{"formula": "monoclinic Tl2ZrI2Br4", "sg": "C2/m", "xc": "r2SCAN+rVV10", "electron density-of-states effective mass [m_0]": 2.9, "electron effective density of states (Nc) at 300 K [per cm³]": 1.2e+20, "gap to the next-higher conduction band [eV]": 0.00, "hole effective mass m_h* [m_0]": 1.6, "m*_DOS,h [m_0]": 5.0, "N_v at 300 K [per cm³]": 2.8e+20}
{"formula": "monoclinic Sc2I2Cl", "sg": "C2/m", "xc": "r2SCAN+rVV10", "hole eff. mass (4° from ab-plane normal) [m_0]": 1.6, "b-axis hole effective mass [m_0]": 3.1, "m_h at 4° to [100] [m_0]": 7.5}
{"formula": "hexagonal CoTa3S6", "sg": "P6322", "xc": "DFT-r2SCAN", "elastic constant C11 [GPa]": 231, "elastic constant C12 [GPa]": 64.0, "elastic constant C13 [GPa]": 34.9, "elastic constant C33 [GPa]": 131, "elastic constant C44 [GPa]": 52.3}
{"formula": "orthorhombic YbNiB4", "sg": "Pbam", "xc": "DFT-r2SCAN", "mean net atomic charge of Yb from Bader analysis [e]": 1.56, "mean net atomic charge of Ni from Bader analysis [e]": 0.25, "mean net atomic charge of B from Bader analysis [e]": -0.45}
{"formula": "monoclinic C6H4N6O8Pb3", "sg": "C2/c", "xc": "r2SCAN+rVV10", "elastic constant C46 [GPa]": -3.3}
{"formula": "orthorhombic Sc3Cu3Ga8", "sg": "Immm", "xc": "DFT-r2SCAN", "imaginary part of the dielectric constant due to interband transitions at 3 eV": 21, "imaginary part of the dielectric constant due to interband transitions at 5 eV": 9.3}
{"formula": "monoclinic Mg2NiNb2O8", "sg": "C2/c", "xc": "r2SCAN+U", "rigidity modulus [GPa]": 71.9, "elastic modulus [GPa]": 187, "transverse contraction ratio": 0.30, "ρ [g/cm³]": 4.92, "bulk modulus [GPa]": 155, "A^U": 0.19}
{"formula": "tetragonal K2TlZn2F7", "sg": "I4/mmm", "xc": "r2SCAN shifted to the HSE06 gap", "threshold energy for direct absorption of 1 per micrometer [eV]": 5.76, "calculated onset energy in excess of the band gap E_g [eV]": 0.24, "threshold energy for direct absorption of 10 per micrometer [eV]": 5.78, "direct contribution to the absorption coefficient at 589 nm [per μm]": 0.00, "ideal PCE at 0.5 μm absorber thickness (direct transitions only) [%]": 0.0}
{"formula": "tetragonal Sr2CuZn3Ge4", "sg": "P-4m2", "xc": "DFT-r2SCAN", "bulk modulus B [GPa]": 68}
{"formula": "monoclinic Li4NiFeO6", "sg": "C2", "xc": "r2SCAN+U", "main component V_zz of the EFG tensor at Ni [×10²¹ V/m²]": -0.63, "EFG asymmetry parameter η at the Ni site": 0.96, "absolute value of the nuclear quadrupole coupling constant of nickel [MHz]": 2.45, "frequency of the uppermost Ni NQR line [MHz]": 1.40, "main component V_zz of the EFG tensor at Fe [×10²¹ V/m²]": 15.7, "EFG asymmetry parameter η at the Fe site": 0.65}
{"formula": "half-Heusler ZrRuSb", "xc": "DFT-r2SCAN", "bulk modulus B [GPa]": 148}
{"formula": "monoclinic Ca2CuSi", "sg": "P21/m", "xc": "DFT-r2SCAN", "elastic constant C44 [GPa]": 30.1, "elastic constant C55 [GPa]": 23.2, "elastic constant C66 [GPa]": 27.8, "elastic constant C15 [GPa]": 11.1, "elastic constant C25 [GPa]": -0.6, "elastic constant C35 [GPa]": -5.8}
{"formula": "monoclinic Na2UTe3", "sg": "C2/m", "xc": "r2SCAN+rVV10", "band center ε_5p − E_F of occupied Te states [eV]": -2.14}
{"formula": "monoclinic Na4PbGe2Se6", "sg": "C2", "xc": "r2SCAN+rVV10", "electron density-of-states effective mass [m_0]": 0.49, "electron effective density of states (Nc) at 300 K [per cm³]": 8.7e+18, "gap to the next-higher conduction band [eV]": 0.91, "hole effective mass m_h* [m_0]": 1.2, "m*_DOS,h [m_0]": 2.9, "N_v at 300 K [per cm³]": 1.2e+20}
{"formula": "tetragonal Au3Zn", "sg": "I41/acd", "xc": "DFT-r2SCAN", "bulk modulus B [GPa]": 144}
{"formula": "HfNbAl4", "sg": "F-43m", "xc": "DFT-r2SCAN", "ħω_p [eV]": 4.12, "Fermi-surface rms average of v_F [×10⁵ m/s]": 5.77, "ρ_0 × λ [×10⁻¹⁶ Ω m²]": 17.0}
{"formula": "triclinic NbAsO4", "sg": "P-1", "xc": "r2SCAN+SOC", "r2SCAN-calculated gap including spin-orbit effects [eV]": 2.60}
{"formula": "monoclinic Y2Se3", "sg": "C2/c", "xc": "r2SCAN+rVV10", "hole eff. mass (9° from ab-plane normal) [m_0]": 0.48, "m_h at 9° to [100] [m_0]": 1.4, "b-axis hole effective mass [m_0]": 1.4}
{"formula": "tetragonal Sc2VRu5B2", "sg": "P4/mbm", "xc": "DFT-r2SCAN", "cell volume per atom [Å^3/atom]": 13.0}
{"formula": "tetragonal Cr2Mn3Ga", "sg": "P4/mmm", "xc": "DFT-r2SCAN", "chromium 3d density of states at the Fermi energy per eV per chromium atom": 0.93, "manganese 3d density of states at the Fermi energy per eV per manganese atom": 0.33, "gallium 4s density of states at the Fermi energy per eV per gallium atom": 0.11, "gallium 4p density of states at the Fermi energy per eV per gallium atom": 0.21}
{"formula": "triclinic K2CrMoN4", "sg": "P1", "xc": "DFT-r2SCAN", "cell volume per atom [Å^3/atom]": 16.6}
{"formula": "rhombohedral Zn5Al3", "sg": "R-3m", "xc": "DFT-r2SCAN", "calculated bandgap energy [eV]": 0.00}
{"formula": "tetragonal Hf2CrB2", "sg": "P4/mbm", "xc": "DFT-r2SCAN", "ħω_p [eV]": 2.26, "Fermi-surface rms average of v_F [×10⁵ m/s]": 2.54, "ρ_0 × λ [×10⁻¹⁶ Ω m²]": 26.3, "smallest intraband plasma frequency [eV]": 1.87, "Drude plasma energy (maximum over directions) [eV]": 2.43, "ρλ product along the best axis [×10⁻¹⁶ Ω m²]": 21.8}
{"formula": "orthorhombic HgCd3O4", "sg": "Pmn21", "xc": "DFT-r2SCAN", "σ_abs/V for a small spherical nanoparticle in water at λ = 400–700 nm [μm²/μm³]": 9.8, "σ_abs/V for a small spherical nanoparticle in water at λ = 700–1350 nm [μm²/μm³]": 5.8}